r2SCAN+rVV10 predicts that NH2 at the mono-H-terminated Si(110) surface, one H per topmost Si (0.80 intact molecules per nm²) (remark: at best metastable, as a reacted form is lower in r2SCAN+rVV10; a bond of the surface opens) has a shortest bond length between an N atom of the adsorbate and an Si atom of the surface of 1.78 angstrom and a largest N-H bond length change upon adsorption of -0.008 angstrom.
vdW-DF2 gives HNEtMe adsorbed on bare CoSi2(111), ending in a Si-Co-Si trilayer (0.91 intact molecules per nm²) a shortest bond length between an N atom of the adsorbate and an Si atom of the surface of 2.10 angstrom.
rev-vdW-DF2 gives CH3N on Si-terminated MnP-type RhSi(011), axes b < a < c a closest N(ads)–Si(surf) contact of 1.69 angstrom, a closest N(ads)–Rh(surf) contact of 2.15 angstrom, a maximum C–H bond distance in the adsorbate of 1.12 angstrom and a C–N bond length in the adsorbate of 1.43 angstrom.
rev-vdW-DF2 gives N(CH3)2 adspecies on the Si-terminated (011) surface of IrSi (cell axes b < a < c) a closest N(ads)–Si(surf) contact of 1.73 angstrom, a maximum C–H bond distance in the adsorbate of 1.11 angstrom and a C–N bond length in the adsorbate of 1.45 angstrom.
rev-vdW-DF2 gives SiOCH(CH2N(CH3)2)(CH3) adsorbed on Ni/Si-terminated NiSi(111) precovered with 7.8 O per nm² (slab area 1.16 × 10⁻¹⁴ cm² per cell) (remark: the surface itself rearranges; the layer rearranges into a lower form than its reference; the search may have missed a lower arrangement of the layer) a closest N(ads)–Si(surf) contact of 2.13 angstrom, a closest Si(ads)–Ni(surf) contact of 2.29 angstrom, a minimum Si(ads)-Si(surf) bond distance of 2.30 angstrom, a d(C–C) in the adsorbate of 1.52 angstrom, a maximum C–N bond distance in the adsorbate of 1.50 angstrom and a C–O bond length in the adsorbate of 1.43 angstrom.
rev-vdW-DF2 predicts that SiH2N(CH3)2 adsorbed on Co/Si-terminated CoSi(100) has a closest N(ads)–Si(surf) contact of 1.97 angstrom, a closest Si(ads)–Co(surf) contact of 2.21 angstrom, a minimum Si(ads)-Si(surf) bond distance of 2.50 angstrom, a closest H(ads)–Co(surf) contact of 1.57 angstrom, a C–N bond length in the adsorbate of 1.48 angstrom and a N–Si bond length in the adsorbate of 1.90 angstrom.
rev-vdW-DF2 gives atomic N adsorbed on Si-terminated tetragonal MoSi2(112) precovered with 16.9 Si per nm² (1.24 nm² cell) (remark: the surface itself rearranges; the layer rearranges into a lower form than its reference; the layer has a lower arrangement that the search missed) a closest N(ads)–Si(surf) contact of 1.81 angstrom.
rev-vdW-DF2 gives SiI3N(CH3)2 adsorbed on Si-terminated NbSi2(10-12) a closest N(ads)–Si(surf) contact of 2.30 angstrom, a closest I(ads)–Nb(surf) contact of 2.94 angstrom, a closest I(ads)–Si(surf) contact of 3.07 angstrom, a C–N bond length in the adsorbate of 1.49 angstrom, a N–Si bond length in the adsorbate of 1.82 angstrom and a maximum Si–I bond distance in the adsorbate of 2.57 angstrom.
rev-vdW-DF2 predicts that Ti(N(CH3)2)3Cp adsorbed on Si-terminated C54-TiSi2(111) has a closest N(ads)–Si(surf) contact of 1.99 angstrom, a maximum Ti–N bond distance in the adsorbate of 2.22 angstrom, a maximum C–N bond distance in the adsorbate of 1.49 angstrom, a maximum Ti–C bond distance in the adsorbate of 2.41 angstrom and a maximum C-C bond length within the adsorbate of 1.42 angstrom.
r2SCAN+rVV10 gives SiMe2(NMe2)2 adsorbed on dried amorphous SiO2, with strained, exposed Si and 1.4 free OH per nm² (0.69 intact molecules per nm²) (remark: one small patch, and a learned potential made the glass; the surface is metastable, as it has a lower form) a shortest bond length between an N atom of the adsorbate and an Si atom of the surface of 1.95 angstrom, a largest Si-N bond length change upon adsorption of 0.148 angstrom, a largest C-N bond length change upon adsorption of 0.059 angstrom and a largest Si-C bond length change upon adsorption of -0.027 angstrom.
rev-vdW-DF2 predicts that SiN adspecies on the Si termination of tetragonal WSi2(112) (remark: the surface itself rearranges) has a closest N(ads)–Si(surf) contact of 1.81 angstrom, a closest N(ads)–W(surf) contact of 2.25 angstrom, a minimum Si(ads)-Si(surf) bond distance of 2.45 angstrom, a closest Si(ads)–W(surf) contact of 2.70 angstrom and a N–Si bond length in the adsorbate of 1.88 angstrom.
rev-vdW-DF2 predicts that NH2 adspecies on the Si-terminated (011) surface of PtSi (cell axes b < a < c) has a closest N(ads)–Si(surf) contact of 1.71 angstrom and a N–H bond length in the adsorbate of 1.02 angstrom.